Q: What does GGA-PBE give for a 2D sheet of ordered Sb₂Se₀.₅Te₂.₅ (+2% biaxial strain in its plane)?
A: The ionization potential (IP) is 5.08 eV.

Q: What does GGA-PBEsol give for ordered In₀.₅Al₀.₅N (P3m1, #156) (+1% biaxial strain in the (0001) plane)?
A: The lattice strain perpendicular to the (0001) planes is -0.589 %.

Q: What does GGA-PBEsol give for a 2D sheet of ordered TiS₁.₅Se₀.₅ (remark: doubtful)?
A: The WF is 5.56 eV.

Task: estimate the GGA-PBEsol result for ordered MgGe₀.₅Si₀.₅N₂ (P2₁, #4) (+1% biaxial strain in the (010) plane).
Answer: cell length a 5.444 Å, lattice parameter b 5.040 Å, lattice parameter c 6.616 Å, ρ 3.757 g/cm³, mean nearest-neighbor separation 1.861 Å and minimum first-shell distance around Si 1.751 Å

Task: estimate the HSE06@PBE result for a 2D sheet of Re₂S₃Se₃W (-1% biaxial strain in its plane) (remark: doubtful).
Answer: electron affinity 4.03 eV

Q: What does GGA-PBE give for CoRu (R-3m) (remark: not the ground state)?
A: The mean density of states in a window of roughly ±0.2 eV centred on EF is 1.358 states/eV per atom, the Fermi-surface average of vF is 4.104 10⁵ m/s, the spin polarization around the Fermi energy is -10.53 % and the largest atomic spin magnetic moment is 0.983 μB.

Task: estimate the Stillinger-Weber (force field) result for ordered Cd₀.₅Hg₀.₅S (P3m1, #156) (+2% uniaxial strain along [11-20]).
Answer: ΔE vs. the undeformed cell 2.624 meV per atom and axial stress under uniaxial loading (tensile positive) 1.683 GPa

Q: What does GGA-PBEsol give for TiSiO4 (I-4)?
A: The ρ is 1.880 g/cm³, the mean nearest-neighbor separation is 1.655 Å, the cell length a is 5.591 Å, the lattice parameter c is 7.908 Å and the mean distance between the titanium site and the 4 closest atoms is 1.797 Å.

Task: estimate the GGA-PBEsol result for MgCdCr4Se8 (F-43m) (spins alternating (001) planes).
Answer: largest atomic spin magnetic moment 2.708 μB and ΔE vs. ferromagnetic start 58.85 meV per Cr atom

Task: estimate the GGA-PBE result for Fe₁₆La₂V (R3m, #160).
Answer: magnetic moment 1.79 μB/atom

Q: What does GGA-PBEsol give for inverse perovskite AlNTi₃ (+1% uniaxial strain along [110]) (remark: doubtful)?
A: The ΔE vs. the undeformed cell is 0.435 meV per atom.

Q: What does LDA give for AlInN₃Sc (P3m1, #156) (-2.25% biaxial strain in the (10-10) plane)?
A: The mean atomic volume is 10.2 Å³/atom.

Q: What does SevenNet-l3i5 (machine-learned potential) give for a 2D sheet of ordered YCI₀.₅Br₀.₅ (+3% uniaxial strain in its plane, at right angles to a shortest lattice vector, other dimensions held)?
A: The ΔE vs. the undeformed cell is 2.571 meV per atom and the 2D uniaxial stress σ (positive in tension) is 1.160 N/m.

Task: estimate the GGA-PBEsol result for Ga₂HfO₆Sr (R32, #155).
Answer: heat of formation -2.50 eV per atom

Task: estimate the GGA-PBEsol result for ordered ZnS₀.₅Se₀.₅ (P3m1, #156) (+2% biaxial strain in the (0001) plane).
Answer: lattice strain perpendicular to the (0001) planes -1.252 %

Task: estimate the GGA-PBE result for CuNbO₆W (R3, #146).
Answer: heat of formation -1.98 eV per atom